| Crystal | Case | Functional | Remark | Ga 1s BE shift (initial state only) vs. mean Ga BE of the defect-free film [eV] | Initial-state contribution to the Ga 1s binding energy shift, referenced to the same atom with no defect present [eV] |
|---|---|---|---|---|---|
| amorphous InGaZnO_x (In/Ga/Zn molar ratio 2/3/1) | Ga atom (bonded to 5 O; 2.85 Å from the defect) at an O vacancy holding one H (charge -1; as H on metal; the missing O was bonded to 1 In and 2 Ga; nearest metals Ga at 1.8 Å, Ga at 1.8 Å, In at 2.1 Å, Ga at 3.6 Å and Ga at 3.6 Å) | r2SCAN | not checked against measurements; a learned potential made the glass; it may ionize in a larger cell; metals trap two of the electrons, and in HSE06 such forms are almost never as stable as charge +1; without the cell's charged background, about 0.2 eV higher per unit of positive charge; with the core hole its sign may differ | 0.06 | 0.08 |
| amorphous Ga-Zn oxide (Ga:Zn = 5:1) | Ga atom (neighbours O at 1.76, 1.84 and 1.86 Å; H at 1.62 Å; nearest metal Ga at 2.95 Å; 1.62 Å from the defect) at an O vacancy holding one H (charge +1; as H on metal; the missing O was bonded to 3 Ga; nearest metals Ga at 1.7 Å, Ga at 1.8 Å, Ga at 2.2 Å, Ga at 3.5 Å and Ga at 3.5 Å) | r2SCAN | not checked against measurements; a learned potential made the glass; without the cell's charged background, about 0.2 eV higher per unit of positive charge; with the core hole its sign may differ | 0.37 | 0.38 |
| amorphous InGaZnO₄ (a-InGaZnO₄) | Ga atom (bonded to 5 O; 3.89 Å from the defect) at an O vacancy holding two H (charge 0; as two H on metals; the missing O was bonded to 3 In and 1 Zn; nearest metals Zn at 1.9 Å, In at 2.2 Å, In at 2.2 Å, In at 2.3 Å and Zn at 3.0 Å) | r2SCAN | not checked against measurements; a learned potential made the glass; with the core hole its sign may differ | 0.11 | 0.22 |
| amorphous ternary oxide containing indium and gallium in a mole ratio of 1 to 5 | Ga atom (bonded to 4 O; 3.14 Å from the defect) at interstitial H (charge -1; as H on metal; nearest metals Ga at 1.7 Å, In at 2.3 Å, Ga at 2.5 Å, In at 2.8 Å and In at 3.1 Å) | r2SCAN | not checked against measurements; a learned potential made the glass; usually not the lowest form at this charge; without the cell's charged background, about 0.2 eV higher per unit of positive charge; with the core hole its sign may differ | 0.00 | -0.05 |
| amorphous InGaZnO_x (In/Ga/Zn molar ratio 1/3/6) | Ga atom (neighbours O at 1.83, 1.85 and 1.90 Å; H at 1.57 Å; nearest metal Zn at 3.05 Å; 1.57 Å from the defect) at an O vacancy holding two H (charge +2; as one H on metal and a hydroxyl; the missing O was bonded to 1 In, 1 Ga and 1 Zn; nearest metals Ga at 2.1 Å, Zn at 2.5 Å, In at 2.7 Å, Zn at 3.3 Å and Ga at 3.5 Å) | r2SCAN | not checked against measurements; a learned potential made the glass; without the cell's charged background, about 0.2 eV higher per unit of positive charge; with the core hole its sign may differ | 0.22 | -0.06 |
| amorphous InGaZnO_x (In/Ga/Zn molar ratio 1/2/1) | Ga atom (bonded to 4 O; 2.49 Å from the defect) at interstitial H (charge -1; as H on metal; nearest metals Zn at 1.7 Å, Ga at 1.9 Å, Ga at 2.5 Å, Ga at 2.8 Å and Zn at 3.1 Å) | r2SCAN | not checked against measurements; a learned potential made the glass; usually not the lowest form at this charge; includes a lasting rearrangement of the glass; without the cell's charged background, about 0.2 eV higher per unit of positive charge; with the core hole its sign may differ | 0.14 | -0.04 |
| amorphous Ga2O3 | Ga atom (bonded to 5 O; to 6 O without the defect; 2.22 Å from the defect) at an O vacancy holding one H (charge +1; as H on metal; the missing O was bonded to 4 Ga; nearest metals Ga at 1.8 Å, Ga at 2.1 Å, Ga at 2.2 Å, Ga at 2.3 Å and Ga at 3.4 Å) | r2SCAN | not checked against measurements; a learned potential made the glass; without the cell's charged background, about 0.2 eV higher per unit of positive charge; with the core hole its sign may differ | -0.01 | 0.50 |
| amorphous ternary oxide containing indium and gallium in a mole ratio of 1 to 2 | Ga atom (bonded to 5 O; 2.21 Å from the defect) at interstitial H (charge -1; as H on metal; nearest metals Ga at 1.5 Å, Ga at 2.2 Å, Ga at 2.8 Å, Ga at 3.1 Å and Ga at 3.7 Å) | r2SCAN | not checked against measurements; a learned potential made the glass; usually not the lowest form at this charge; includes a lasting rearrangement of the glass; without the cell's charged background, about 0.2 eV higher per unit of positive charge; with the core hole its sign may differ | -0.21 | -0.21 |
| amorphous InGaZnO_x (In/Ga/Zn molar ratio 1/4/1) | Ga atom (bonded to 4 O; 3.20 Å from the defect) at an O vacancy (charge 0; the missing O was bonded to 3 Ga; nearest metals Ga at 1.6 Å, Ga at 1.7 Å, Ga at 2.4 Å, Ga at 2.8 Å and Ga at 3.2 Å) | r2SCAN | not checked against measurements; a learned potential made the glass; with the core hole its sign may differ | -0.24 | 0.03 |
| amorphous In-Ga-Zn oxide (In:Ga:Zn = 1:3:2) | Ga atom (bonded to 4 O; 3.05 Å from the defect) at an O vacancy holding two H (charge 0; as two H on metals; the missing O was bonded to 1 Ga and 3 Zn; nearest metals Ga at 1.8 Å, Zn at 2.0 Å, Zn at 2.2 Å, Zn at 2.2 Å and Ga at 3.0 Å) | r2SCAN | not checked against measurements; a learned potential made the glass; with the core hole its sign may differ | 0.01 | 0.14 |
| amorphous InGaZnO_x (In/Ga/Zn molar ratio 3/1/2) | Ga atom (bonded to 4 O; 3.35 Å from the defect) at an O vacancy holding one H (charge +1; as H on metal; the missing O was bonded to 4 In; nearest metals In at 2.1 Å, In at 2.3 Å, In at 2.3 Å, In at 2.5 Å and Ga at 3.5 Å) | r2SCAN | not checked against measurements; a learned potential made the glass; without the cell's charged background, about 0.2 eV higher per unit of positive charge; with the core hole its sign may differ | 0.07 | 0.05 |
| amorphous In-Ga oxide (In:Ga = 2:1) | Ga atom (bonded to 5 O; 3.36 Å from the defect) at interstitial H (charge +1; as a hydroxyl; nearest metals In at 2.6 Å, In at 2.6 Å, In at 2.9 Å, In at 3.2 Å and Ga at 3.4 Å) | r2SCAN | not checked against measurements; a learned potential made the glass; without the cell's charged background, about 0.2 eV higher per unit of positive charge; with the core hole its sign may differ | -0.19 | 0.01 |
| amorphous ternary oxide containing gallium and zinc in a mole ratio of 1 to 2 | Ga atom (with a share of the trapped electrons; neighbours O at 1.90, 1.92 and 1.94 Å; nearest metal Ga at 2.55 Å; 2.93 Å from the defect) at interstitial H (charge -1; as a hydroxyl; nearest metals Zn at 2.5 Å, Zn at 2.7 Å, Zn at 2.8 Å, Ga at 2.9 Å and Ga at 3.0 Å) | r2SCAN | not checked against measurements; a learned potential made the glass; it may ionize in a larger cell; metals trap two of the electrons, and in HSE06 such forms are almost never as stable as charge +1; without the cell's charged background, about 0.2 eV higher per unit of positive charge; with the core hole its sign may differ | -0.46 | -0.11 |
| amorphous InGaZnO_x (In/Ga/Zn molar ratio 4/2/3) | Ga atom (bonded to 4 O; 2.62 Å from the defect) at interstitial H (charge +1; as a hydroxyl; nearest metals Zn at 2.5 Å, In at 2.6 Å, Ga at 2.6 Å, In at 3.3 Å and Ga at 3.4 Å) | r2SCAN | not checked against measurements; a learned potential made the glass; includes a lasting rearrangement of the glass; without the cell's charged background, about 0.2 eV higher per unit of positive charge; with the core hole its sign may differ | 0.00 | -0.10 |
| amorphous In-Ga-Zn oxide (In:Ga:Zn = 2:2:1) | Ga atom (bonded to 4 O; 3.90 Å from the defect) at interstitial H (charge -1; as H on metal; nearest metals Ga at 1.7 Å, Zn at 1.8 Å, Zn at 2.7 Å, Ga at 3.0 Å and Ga at 3.1 Å) | r2SCAN | not checked against measurements; a learned potential made the glass; usually not the lowest form at this charge; without the cell's charged background, about 0.2 eV higher per unit of positive charge; with the core hole its sign may differ | 0.30 | 0.07 |
| amorphous InGaZnO_x (In/Ga/Zn molar ratio 2/1/3) | Ga atom (bonded to 4 O; 3.57 Å from the defect) at interstitial H (charge -1; as a hydroxyl; nearest metals Zn at 2.4 Å, Zn at 2.5 Å, In at 2.6 Å, In at 2.6 Å and In at 2.7 Å) | r2SCAN | not checked against measurements; a learned potential made the glass; metals trap two of the electrons, and in HSE06 such forms are almost never as stable as charge +1; includes a lasting rearrangement of the glass; without the cell's charged background, about 0.2 eV higher per unit of positive charge; with the core hole its sign may differ | 0.26 | 0.18 |